First-principles data

r²SCAN+rVV10 gives Fe(110) surface (Fm-3m) (film thickness 10.8 Å) (remark: doubtful) a vacuum work function of 4.55 eV. Measurements on Fe (phase not stated) find a work function of 4.5 eV (single crystal, (110) face, stepped surface).